Relaxed structures from a DFT study of As on Si's site next to Pt on Si's site in Si (Fd-3m)

They can include metastable forms and reference structures, such as a clean host or a free molecule. Learned potentials proposed many of the starting structures, and made any amorphous part.

A periodic cell (AsPtSi254, charge +1), relaxed in HSE06:
256
Lattice="-10.8781 10.8781 10.8781 10.8781 -10.8781 10.8781 10.8781 10.8781 -10.8781" pbc="T T T"
Si 12.23 9.51 -6.967
Si 9.51 12.233 -6.804
Si 5.439 5.44 -5.438
Si 10.881 5.444 -5.446
Si 8.163 8.161 -5.445
Si 5.437 10.877 -5.437
Si 8.157 13.597 -5.44
Si 4.079 4.078 -4.078
Si 9.52 4.083 -4.08
Si 14.957 4.081 -4.08
Si 6.802 6.8 -4.08
Si 12.239 6.831 -4.112
Si 4.08 9.514 -4.077
Si 9.55 9.52 -4.112
Si 6.8 12.238 -4.08
Si 10.873 2.723 -2.718
Si 16.318 2.721 -2.718
Si 2.722 5.417 -2.699
Si 8.159 5.44 -2.72
Si 13.6 5.46 -2.742
Si 5.441 8.154 -2.718
Si 10.885 8.166 -2.729
Si 2.721 10.875 -2.719
Si 8.179 10.881 -2.742
Si 5.44 13.599 -2.719
Si 9.511 1.362 -1.353
Si 14.955 1.363 -1.361
Si 6.796 4.077 -1.36
Si 12.238 4.093 -1.375
Si 4.081 6.792 -1.353
Si 9.521 6.802 -1.367
Si 1.361 9.516 -1.36
Si 6.813 9.519 -1.375
Si 4.082 12.236 -1.362
Si 1.365 14.947 -1.365
Si 4.078 17.661 -1.376
Si 1.361 4.047 -1.327
Si 5.373 0.006 0.047
Si 10.876 0.002 0
Si 16.312 0.004 0.001
Si 2.726 2.654 0.047
Si 8.147 2.719 0.007
Si 13.597 2.729 -0.009
Si 0.007 5.429 0.007
Si 5.439 5.428 0.007
Si 10.879 5.442 -0.007
Si 2.721 8.157 0
Si 8.161 8.16 -0.007
Si 0.013 10.874 0.013
Si 5.448 10.878 -0.009
Si 2.723 13.593 0.001
Si 2.672 18.997 -0.04
Si 1.338 17.64 1.338
Si 9.518 -1.358 1.361
Si 14.956 -1.352 1.367
Si 1.353 1.194 1.353
Si 6.786 1.352 1.378
Si 12.239 1.363 1.354
Si 17.674 1.361 1.36
Si -1.328 4.047 1.361
Si 4.071 4.067 1.378
Si 9.519 4.081 1.358
Si 14.958 4.082 1.355
Si 1.361 6.799 1.361
Si 6.8 6.801 1.358
Si 12.239 6.799 1.357
Si -1.36 9.516 1.361
Si 4.082 9.52 1.354
Si 9.519 9.52 1.357
Si 1.367 12.237 1.367
Si 6.801 12.239 1.355
Si -1.365 14.947 1.365
Si 4.08 14.954 1.36
Si 5.373 -2.673 2.726
Si 10.876 -2.72 2.721
Si 16.312 -2.718 2.724
Si 8.165 0.005 2.724
Si 13.596 0.004 2.723
Si 19.03 -0.006 2.713
Si 0.046 2.654 2.726
Si 10.881 2.721 2.715
Si 16.316 2.722 2.718
Si 5.534 2.815 2.733
Si -2.699 5.417 2.722
Si 2.724 5.446 2.724
Si 13.6 5.44 2.716
Si 8.192 5.474 2.714
Si -0.001 8.157 2.721
Si 5.44 8.163 2.715
Si 10.891 8.172 2.715
Si -2.719 10.875 2.722
Si 2.723 10.877 2.723
Si 8.159 10.881 2.716
Si 0.001 13.593 2.724
Si 5.441 13.596 2.718
Si 2.713 16.311 2.713
Si -0.041 18.996 2.672
Pt 2.808 0.088 2.809
Si 9.511 -4.073 4.081
Si 14.955 -4.081 4.082
Si 12.239 -1.365 4.083
Si 17.673 -1.359 4.08
Si 6.786 -1.341 4.071
Si 9.528 1.363 4.082
Si 14.958 1.36 4.08
Si -4.078 4.078 4.079
Si 1.378 4.067 4.071
Si 6.861 4.142 4.113
Si 12.242 4.078 4.074
Si -1.353 6.792 4.081
Si 4.082 6.809 4.082
Si 9.54 6.821 4.081
Si -4.077 9.514 4.08
Si 1.354 9.52 4.083
Si 6.797 9.523 4.074
Si -1.362 12.236 4.082
Si 4.079 12.239 4.08
Si 1.36 14.954 4.08
Si -1.377 17.661 4.078
Si 4.074 17.669 4.074
As 4.216 1.498 4.215
Si 10.873 -5.437 5.442
Si 2.725 -2.673 5.373
Si 8.147 -2.712 5.439
Si 13.597 -2.729 5.448
Si 0.047 0.006 5.373
Si 10.881 -0.005 5.44
Si 13.598 2.717 5.436
Si -5.438 5.44 5.44
Si 0.007 5.428 5.439
Si 10.887 5.44 5.432
Si -2.718 8.154 5.442
Si 2.714 8.163 5.44
Si 8.159 8.168 5.432
Si -5.437 10.877 5.438
Si -0.01 10.878 5.448
Si 5.436 10.879 5.436
Si -2.719 13.599 5.44
Si 2.718 13.596 5.441
Si 5.438 16.315 5.438
Si 5.533 0.014 5.533
Si 8.188 2.731 5.45
Si 2.733 2.815 5.533
Si 5.45 5.469 5.45
Si 9.52 -6.799 6.802
Si 6.796 -4.079 6.796
Si 12.238 -4.094 6.813
Si 9.519 -1.361 6.8
Si 4.071 -1.341 6.786
Si 1.378 1.352 6.786
Si 12.242 1.355 6.797
Si -1.36 4.077 6.796
Si 9.537 4.089 6.808
Si 14.96 4.074 6.793
Si -4.08 6.8 6.802
Si 1.358 6.801 6.8
Si 6.808 6.819 6.808
Si 12.243 6.795 6.788
Si -1.375 9.519 6.813
Si 4.074 9.523 6.797
Si 9.514 9.524 6.788
Si -4.081 12.238 6.8
Si 1.355 12.239 6.802
Si 6.793 12.241 6.793
Si 6.86 1.394 6.86
Si 4.113 4.142 6.861
Si 5.438 -2.712 8.147
Si 0.007 2.719 8.147
Si 13.595 5.429 8.148
Si 10.862 8.143 8.132
Si 8.148 10.876 8.148
Si 10.881 -8.165 8.163
Si 8.159 -5.439 8.159
Si 10.879 -2.726 8.161
Si 2.724 0.005 8.165
Si 8.192 -0.005 8.192
Si 5.45 2.731 8.188
Si 10.887 2.712 8.159
Si -2.72 5.44 8.159
Si 8.157 5.439 8.158
Si 2.714 5.473 8.192
Si -5.446 8.162 8.163
Si -0.007 8.16 8.161
Si 5.431 8.168 8.159
Si -2.742 10.881 8.179
Si 2.716 10.881 8.159
Si -5.44 13.597 8.157
Si 6.802 -6.799 9.52
Si 4.081 -4.072 9.511
Si 9.521 -4.087 9.521
Si 1.361 -1.358 9.518
Si 6.8 -1.361 9.519
Si -1.353 1.362 9.511
Si 4.082 1.363 9.528
Si 9.54 1.362 9.54
Si -4.08 4.083 9.52
Si 1.358 4.081 9.519
Si 6.808 4.089 9.538
Si -1.367 6.802 9.521
Si 4.081 6.821 9.54
Si 9.513 6.794 9.514
Si 1.357 9.52 9.519
Si 6.788 9.524 9.514
Si 12.216 9.497 9.482
Si -6.804 12.233 9.511
Si 9.502 12.237 9.503
Si -4.112 9.52 9.551
Si 10.839 10.831 10.839
Si 8.163 -8.165 10.881
Si 5.442 -5.437 10.873
Si 2.721 -2.72 10.876
Si 8.161 -2.726 10.879
Si 0 0.002 10.876
Si 5.44 -0.005 10.881
Si -2.718 2.722 10.873
Si 2.714 2.721 10.882
Si 8.159 2.712 10.887
Si -5.446 5.444 10.881
Si -0.007 5.442 10.879
Si 5.431 5.44 10.887
Si 10.862 5.412 10.862
Si 8.131 8.143 10.863
Si -2.73 8.166 10.885
Si 2.715 8.172 10.891
Si 6.812 -4.094 12.238
Si 4.082 -1.365 12.239
Si 1.354 1.363 12.239
Si 6.797 1.355 12.242
Si -1.375 4.093 12.238
Si 4.074 4.078 12.242
Si -4.112 6.831 12.239
Si 1.357 6.799 12.239
Si 6.788 6.795 12.243
Si -6.966 9.511 12.231
Si 9.481 9.497 12.216
Si 5.448 -2.729 13.597
Si 2.723 0.004 13.596
Si -0.009 2.729 13.597
Si 5.436 2.717 13.598
Si 2.716 5.44 13.6
Si 8.147 5.428 13.595
Si -2.742 5.46 13.6
Si 4.082 -4.081 14.955
Si 1.367 -1.352 14.956
Si -1.362 1.363 14.955
Si 4.079 1.36 14.959
Si -4.081 4.081 14.957
Si 1.355 4.082 14.958
Si 6.792 4.073 14.96
Si 2.723 -2.718 16.313
Si 0.001 0.004 16.313
Si -2.719 2.721 16.318
Si 2.718 2.722 16.316
Si 4.08 -1.359 17.674
Si 1.36 1.361 17.674
Si 2.713 -0.006 19.031

A periodic cell (AsPtSi254, net moment 1 μB), relaxed in HSE06:
256
Lattice="-10.8781 10.8781 10.8781 10.8781 -10.8781 10.8781 10.8781 10.8781 -10.8781" pbc="T T T"
Si 10.882 8.172 -8.17
Si 8.16 10.873 -8.161
Si 9.527 6.814 -6.793
Si 9.548 12.198 -6.797
Si 6.812 14.942 -6.797
Si 10.944 10.807 -5.464
Pt 13.517 8.116 -5.361
Si 8.15 8.154 -5.437
Si 5.44 10.877 -5.437
Si 8.178 13.572 -5.441
Si 14.94 4.114 -4.091
Si 6.789 6.798 -4.076
Si 4.077 9.522 -4.075
Si 9.532 9.502 -4.093
Si 6.805 12.23 -4.077
Si 4.084 14.955 -4.078
As 12.116 6.705 -3.958
Si 16.304 2.743 -2.725
Si 8.13 5.429 -2.708
Si 5.434 8.161 -2.715
Si 2.72 10.887 -2.709
Si 8.17 10.866 -2.722
Si 5.444 13.595 -2.717
Si 2.721 16.316 -2.721
Si 13.577 5.376 -2.638
Si 10.784 8.145 -2.627
Si 14.956 1.366 -1.363
Si 6.78 4.07 -1.351
Si 4.075 6.8 -1.357
Si 1.36 9.523 -1.353
Si 6.796 9.521 -1.357
Si 12.25 9.501 -1.375
Si 1.36 14.959 -1.36
Si 12.212 4.032 -1.306
Si 9.455 6.77 -1.298
Si 4.077 12.254 -1.345
Si 16.317 0.002 -0.004
Si 2.717 2.726 -0.012
Si 8.157 2.718 0.001
Si 13.6 2.693 0.03
Si 19.034 2.719 -0.002
Si 0.002 5.435 0.003
Si 5.428 5.439 0.007
Si 10.866 5.429 0.028
Si 16.31 5.442 -0.008
Si 2.718 8.16 0.005
Si 8.121 8.162 0.036
Si 13.595 8.154 0.007
Si 0.003 10.886 0.008
Si 5.437 10.886 0.005
Si 10.88 10.866 -0.013
Si 2.72 13.624 0.022
Si 1.361 1.368 1.341
Si 12.237 1.341 1.378
Si 6.801 1.359 1.357
Si 17.677 1.359 1.36
Si -1.359 4.072 1.362
Si 4.074 4.076 1.362
Si 9.509 4.07 1.377
Si 14.958 4.08 1.362
Si 1.36 6.796 1.363
Si 6.774 6.795 1.384
Si 12.234 6.798 1.369
Si -1.354 9.519 1.366
Si 4.077 9.523 1.363
Si 9.515 9.52 1.361
Si 1.36 12.253 1.371
Si 6.793 12.251 1.365
Si -1.358 14.963 1.36
Si 4.069 15.002 1.396
Si 1.351 17.686 1.351
Si 5.475 -2.676 2.684
Si 2.73 0.012 2.684
Si 8.183 0.01 2.708
Si 13.601 -0.013 2.73
Si 0.003 2.707 2.72
Si 5.44 2.718 2.718
Si 10.884 2.718 2.728
Si 16.32 2.718 2.72
Si 2.716 5.434 2.724
Si 8.151 5.439 2.73
Si 13.601 5.439 2.723
Si 0.003 8.157 2.724
Si 5.423 8.161 2.735
Si 10.873 8.161 2.723
Si -2.716 10.88 2.719
Si 2.719 10.885 2.722
Si 8.154 10.886 2.72
Si 0.005 13.621 2.732
Si 5.431 13.62 2.727
Si -2.713 16.32 2.726
Si 2.722 16.409 2.771
Si 1.465 -1.421 4.018
Si 9.52 -4.079 4.079
Si 4.07 -3.881 4.094
Si 12.238 -1.368 4.084
Si 17.675 -1.361 4.078
Si 6.83 -1.339 4.064
Si 4.088 1.351 4.069
Si 9.528 1.362 4.084
Si 14.959 1.358 4.081
Si 1.36 4.068 4.081
Si 6.796 4.076 4.084
Si 12.242 4.081 4.083
Si -1.359 6.794 4.078
Si 4.07 6.794 4.088
Si 9.515 6.8 4.083
Si -4.076 9.517 4.078
Si 1.362 9.52 4.08
Si 6.795 9.522 4.081
Si -1.358 12.244 4.08
Si 4.077 12.249 4.081
Si 1.371 14.992 4.097
Si 5.392 -5.35 5.437
Si 8.164 -2.714 5.436
Si 13.599 -2.723 5.442
Si 5.475 0.012 5.426
Si 10.882 -0.003 5.443
Si 2.725 2.704 5.433
Si 8.17 2.726 5.44
Si 13.6 2.718 5.441
Si -5.43 5.43 5.438
Si 0 5.431 5.438
Si 5.435 5.434 5.443
Si 10.88 5.442 5.44
Si -2.717 8.155 5.437
Si 2.715 8.157 5.443
Si 8.153 8.16 5.44
Si 13.594 8.155 5.438
Si 0.001 10.88 5.436
Si 5.436 10.885 5.439
Si 10.867 10.886 5.438
Si -2.75 13.571 5.437
Si 2.715 13.607 5.443
Si -0.083 16.254 5.459
Si 4.142 -1.425 6.688
Si 9.519 -6.797 6.798
Si 6.809 -4.071 6.807
Si 12.237 -4.079 6.799
Si 9.522 -1.36 6.802
Si 1.372 1.327 6.785
Si 6.817 1.368 6.797
Si 12.24 1.36 6.801
Si -1.354 4.065 6.798
Si 4.077 4.068 6.798
Si 9.525 4.084 6.8
Si -4.075 6.793 6.797
Si 1.359 6.792 6.799
Si 6.795 6.796 6.798
Si 12.237 6.8 6.8
Si -1.356 9.516 6.794
Si 4.078 9.52 6.796
Si 9.511 9.523 6.798
Si -4.098 12.219 6.8
Si 1.358 12.239 6.8
Si 6.788 12.252 6.798
Si -1.415 14.91 6.824
Si 2.743 -0.074 8.088
Si 0.011 2.697 8.147
Si 8.165 -5.437 8.159
Si 13.596 -5.436 8.156
Si 5.451 -2.708 8.152
Si 10.881 -2.718 8.164
Si 8.161 -0.001 8.162
Si 5.438 2.706 8.154
Si 10.88 2.719 8.16
Si -2.716 5.43 8.157
Si 2.72 5.431 8.158
Si 8.155 5.435 8.157
Si -5.438 8.153 8.154
Si 0.004 8.156 8.154
Si 5.434 8.157 8.155
Si 10.873 8.16 8.156
Si -2.719 10.871 8.152
Si 2.721 10.88 8.157
Si 8.15 10.886 8.155
Si -5.448 13.596 8.152
Si -0.01 13.58 8.168
Si 6.799 -6.793 9.516
Si 12.236 -6.794 9.511
Si 4.073 -4.064 9.509
Si 9.522 -4.08 9.523
Si 6.81 -1.363 9.528
Si 4.076 1.317 9.486
Si -1.357 1.355 9.515
Si 9.52 1.36 9.521
Si -4.081 4.08 9.523
Si 1.36 4.064 9.512
Si 6.795 4.072 9.517
Si -6.8 6.8 9.517
Si -1.353 6.793 9.511
Si 4.08 6.793 9.517
Si 9.513 6.798 9.514
Si -4.074 9.513 9.508
Si 1.364 9.516 9.514
Si 6.792 9.519 9.511
Si 12.234 9.518 9.515
Si -6.804 12.24 9.509
Si -1.367 12.225 9.525
Si 9.515 12.238 9.516
Si 8.167 -2.721 10.886
Si 5.441 -0.006 10.875
Si -2.719 2.718 10.877
Si 2.721 2.693 10.856
Si 8.159 2.72 10.88
Si -5.442 5.446 10.884
Si 0.001 5.43 10.874
Si 5.44 5.433 10.878
Si 10.878 5.441 10.873
Si -8.156 8.164 10.873
Si -2.708 8.158 10.866
Si 2.721 8.155 10.875
Si 8.15 8.157 10.869
Si -5.428 10.888 10.855
Si 0.006 10.871 10.877
Si 10.874 10.877 10.875
Si 6.797 -4.082 12.236
Si 4.08 -1.361 12.239
Si 1.357 1.351 12.23
Si 6.798 1.359 12.236
Si -1.365 4.08 12.239
Si 4.077 4.063 12.223
Si -4.066 6.804 12.224
Si 1.361 6.793 12.232
Si 6.8 6.796 12.239
Si -6.785 9.539 12.208
Si -1.35 9.513 12.232
Si 4.079 9.517 12.234
Si 9.507 9.516 12.226
Si 8.158 -5.445 13.596
Si 5.441 -2.721 13.597
Si 2.717 -0.002 13.596
Si -0.003 2.717 13.592
Si 5.438 2.717 13.594
Si -2.725 5.446 13.6
Si 2.72 5.429 13.588
Si 0.004 8.153 13.596
Si 5.438 8.157 13.595
Si 4.085 -4.082 14.959
Si 1.355 -1.356 14.959
Si -1.374 1.374 14.958
Si 4.077 1.358 14.955
Si -4.113 4.121 14.968
Si 1.358 4.076 14.952
Si 6.795 4.079 14.956
Si 4.077 6.796 14.951
Si 5.428 -0.013 16.314
Si -2.74 2.745 16.316
Si 2.717 2.718 16.314
Si 0.001 5.438 16.315
Si 5.435 5.439 16.313
Si 4.074 -1.368 17.676
Si 1.357 1.359 17.674
Si 4.075 4.081 17.672
Si 2.715 -0.003 19.032
Si -0.002 2.719 19.034

A periodic cell (AsPtSi254, charge -1, net moment 2 μB), relaxed in HSE06:
256
Lattice="-10.8781 10.8781 10.8781 10.8781 -10.8781 10.8781 10.8781 10.8781 -10.8781" pbc="T T T"
Si 9.528 9.51 -9.509
Si 8.167 10.878 -8.159
Si 10.924 8.192 -8.131
Si 9.545 6.818 -6.791
Si 6.804 9.519 -6.8
Pt 13.544 8.106 -5.385
Si 8.161 8.156 -5.437
Si 5.443 10.877 -5.44
Si 14.949 4.106 -4.099
Si 6.797 6.799 -4.079
Si 4.079 9.519 -4.081
Si 9.545 9.51 -4.099
Si 6.807 12.232 -4.079
Si 4.082 14.955 -4.077
As 12.146 6.707 -3.989
Si 16.304 2.738 -2.727
Si 8.139 5.43 -2.711
Si 13.577 5.373 -2.654
Si 10.812 8.138 -2.654
Si 5.438 8.16 -2.72
Si 2.719 10.878 -2.719
Si 8.176 10.865 -2.728
Si 5.444 13.592 -2.719
Si 2.722 16.316 -2.716
Si 4.075 1.36 -1.361
Si 14.958 1.363 -1.362
Si 6.785 4.072 -1.353
Si 4.077 6.802 -1.361
Si 1.357 9.521 -1.358
Si 6.801 9.519 -1.362
Si 4.077 12.239 -1.359
Si 1.36 14.959 -1.355
Si 12.218 4.031 -1.312
Si 9.47 6.78 -1.312
Si -0.001 0.001 0.005
Si 16.319 0.002 -0.002
Si 2.714 2.729 -0.01
Si 8.155 2.716 0.003
Si 13.598 2.691 0.028
Si 5.43 5.441 0.003
Si 10.869 5.43 0.019
Si 16.304 5.447 -0.019
Si 2.717 8.16 0.001
Si 8.13 8.159 0.028
Si 13.595 8.156 -0.004
Si -0.001 10.884 0.005
Si 5.441 10.88 -0.002
Si 10.886 10.865 -0.019
Si 2.723 13.601 0.003
Si 0.009 16.327 0.009
Si 1.364 1.371 1.348
Si 4.088 -1.351 1.359
Si 14.959 -1.361 1.359
Si 12.236 1.34 1.379
Si 6.797 1.358 1.361
Si 17.68 1.358 1.361
Si -1.36 4.077 1.36
Si 4.075 4.08 1.359
Si 9.511 4.072 1.372
Si 14.958 4.081 1.356
Si 1.358 6.798 1.359
Si 6.779 6.797 1.379
Si 12.237 6.799 1.361
Si 4.078 9.521 1.359
Si 9.52 9.519 1.356
Si 1.359 12.247 1.365
Si 6.797 12.241 1.361
Si -1.355 14.963 1.362
Si 4.07 14.967 1.37
Si 1.365 17.683 1.376
Si 16.321 -2.719 2.72
Si 2.719 0.016 2.704
Si 8.164 0.001 2.719
Si 13.6 -0.013 2.732
Si -0.001 2.714 2.719
Si 5.439 2.725 2.719
Si 10.879 2.716 2.728
Si 16.319 2.721 2.717
Si 2.715 5.437 2.721
Si 8.155 5.441 2.728
Si 13.599 5.439 2.719
Si -0.001 8.159 2.719
Si 5.426 8.161 2.732
Si 10.878 8.16 2.719
Si -2.718 10.88 2.717
Si 2.719 10.882 2.72
Si 8.16 10.88 2.717
Si 0.007 13.616 2.732
Si 5.439 13.606 2.719
Si -2.702 16.325 2.732
Si 2.753 16.363 2.747
Si 9.512 -4.079 4.08
Si 14.957 -4.078 4.078
Si 4.063 -3.968 4.096
Si 1.47 -1.375 4.095
Si 6.799 -1.35 4.07
Si 12.235 -1.367 4.086
Si -1.351 1.35 4.088
Si 4.088 1.36 4.07
Si 9.519 1.36 4.083
Si 14.959 1.36 4.08
Si -4.079 4.078 4.08
Si 1.359 4.073 4.08
Si 6.799 4.08 4.083
Si 12.24 4.08 4.081
Si -1.362 6.796 4.076
Si 4.072 6.796 4.086
Si 9.519 6.802 4.081
Si 1.36 9.519 4.078
Si 6.799 9.521 4.08
Si -1.358 12.241 4.078
Si 4.08 12.244 4.078
Si -4.077 14.959 4.078
Si 1.379 14.984 4.087
Si 5.412 -5.393 5.405
Si 8.15 -2.716 5.435
Si 13.597 -2.722 5.442
Si 0.045 -0.027 5.405
Si 5.455 0.017 5.439
Si 10.876 -0.002 5.443
Si -2.716 2.716 5.435
Si 2.723 2.711 5.435
Si 8.168 2.73 5.443
Si 13.599 2.719 5.441
Si -5.439 5.438 5.439
Si -0.001 5.435 5.436
Si 5.437 5.437 5.443
Si 10.883 5.444 5.441
Si -2.721 8.156 5.437
Si 2.716 8.158 5.442
Si 8.157 8.16 5.441
Si 13.594 8.156 5.439
Si -0.001 10.878 5.437
Si 5.438 10.882 5.438
Si -2.749 13.569 5.438
Si 2.717 13.601 5.441
Si -0.067 16.25 5.459
Si 4.064 -1.375 6.687
Si 9.513 -6.797 6.798
Si 6.782 -4.074 6.793
Si 12.234 -4.078 6.797
Si 9.512 -1.361 6.799
Si 1.365 1.343 6.793
Si 6.81 1.371 6.794
Si 12.237 1.36 6.8
Si -1.358 4.074 6.798
Si 4.078 4.073 6.799
Si 9.525 4.087 6.8
Si -4.079 6.797 6.799
Si 1.36 6.795 6.797
Si 6.799 6.798 6.8
Si 12.239 6.8 6.802
Si -1.359 9.516 6.796
Si 4.08 9.519 6.798
Si 9.516 9.521 6.801
Si -4.099 12.218 6.8
Si 1.359 12.236 6.799
Si 6.792 12.247 6.799
Si -1.408 14.909 6.818
Si 8.149 -5.43 8.149
Si 5.411 -2.686 8.112
Si 2.753 -0.027 8.112
Si 0.009 2.71 8.149
Si 10.874 -8.157 8.157
Si 13.595 -5.435 8.154
Si 10.874 -2.717 8.159
Si 8.153 0.001 8.159
Si 5.439 2.714 8.159
Si 10.879 2.722 8.162
Si -2.718 5.435 8.157
Si 2.722 5.435 8.159
Si 8.161 5.44 8.162
Si -5.441 8.154 8.16
Si 0.004 8.157 8.154
Si 5.439 8.159 8.159
Si 10.877 8.161 8.162
Si -2.724 10.87 8.157
Si 2.721 10.878 8.158
Si 8.153 10.884 8.159
Si -5.448 13.594 8.157
Si -0.01 13.578 8.167
Si 9.518 -9.519 9.52
Si 6.796 -6.794 9.513
Si 12.236 -6.792 9.511
Si 4.071 -4.06 9.491
Si 9.513 -4.079 9.516
Si 1.379 -1.368 9.491
Si 6.789 -1.368 9.508
Si 4.07 1.35 9.508
Si -1.355 1.357 9.513
Si 9.516 1.359 9.518
Si -4.08 4.079 9.52
Si 1.36 4.074 9.516
Si 6.798 4.077 9.518
Si -6.8 6.799 9.524
Si -1.353 6.797 9.511
Si 4.082 6.796 9.52
Si 9.52 6.799 9.523
Si -9.519 9.517 9.524
Si -4.079 9.514 9.517
Si 1.362 9.516 9.517
Si 6.799 9.517 9.519
Si -1.367 12.225 9.525
Si 8.155 -8.156 10.875
Si 10.874 -5.438 10.876
Si 8.155 -2.716 10.874
Si 5.439 0 10.869
Si -2.717 2.716 10.875
Si 2.723 2.716 10.874
Si 8.161 2.722 10.881
Si -5.439 5.438 10.883
Si 0.001 5.435 10.876
Si 5.444 5.438 10.883
Si -8.156 8.162 10.886
Si -2.71 8.154 10.868
Si 2.721 8.156 10.879
Si 8.162 8.162 10.881
Si -5.439 10.879 10.873
Si 0.001 10.87 10.882
Si 6.792 -4.08 12.229
Si 4.08 -1.359 12.232
Si 9.517 -1.361 12.237
Si 1.359 1.354 12.228
Si 6.797 1.358 12.234
Si -1.362 4.079 12.238
Si 4.077 4.078 12.237
Si -4.069 6.804 12.227
Si 1.359 6.797 12.237
Si 6.807 6.798 12.244
Si -1.359 9.514 12.237
Si 8.153 -5.44 13.592
Si 5.438 -2.719 13.593
Si 2.719 -0.001 13.593
Si -0.001 2.714 13.592
Si 5.44 2.721 13.595
Si -2.725 5.438 13.597
Si 2.719 5.438 13.597
Si -5.424 8.158 13.582
Si -0.002 8.154 13.599
Si 4.08 -4.078 14.957
Si 1.36 -1.359 14.957
Si 6.798 -1.361 14.955
Si -1.361 1.361 14.959
Si 4.078 1.36 14.955
Si -4.09 4.089 14.966
Si 1.357 4.077 14.954
Si -0.001 0 16.317
Si 5.426 -0.013 16.315
Si -2.723 2.723 16.313
Si 2.717 2.719 16.315
Si -0.004 5.438 16.314
Si 5.438 5.439 16.315
Si 4.072 -1.367 17.679
Si 1.358 1.36 17.677
Si 4.077 4.08 17.674
Si 2.715 -0.002 19.038
